Calculated properties

| Compound | Case | Method | Remark | Result |
|---|---|---|---|---|
| monoclinic (P21/c) Hf0.5Zr0.5O2 with Be on 3.12% of the cation sites and compensating vacancies on 1.56% of the O sites | clamped to the polar phase's (111) plane at +2% biaxial strain, in its own lowest orientation, one quasi-random Zr16Hf15BeO63 cell | DFT (r2SCAN) | not checked against measurements | ⟨ε^S⟩, static relative permittivity 20.0; static κ normal to the film at fixed strain, with the long axis about 55° and the 2-fold axis about 55° off the film normal and the normal in the obtuse angle 20.2; direction-averaged optical permittivity 4.77; smallest principal component of the clamped static dielectric tensor 17.4; intermediate principal value of the clamped static dielectric tensor 20.7; largest principal static dielectric constant at fixed strain 22.0 |
| wurtzite GaN with In on 16.7% of the cation sites | (0001) film at -1% biaxial strain, one quasi-random Ga40In8N48 cell | DFT-PBEsol | the same calculation in HSE06 missed its lab check | theoretical band gap (counting any defect levels) 1.37 eV |